First-principles data

With WC, we obtain for the (100) facet of ordered MgSe0.8Te0.2 (space group I-4m2) (4.3 Å slab) an IP of 5.66 eV.
Calculations on AuPt2Sr6 (space group P-31m) with DFT-r2SCAN yield a ΔE_f of -0.67 eV per atom.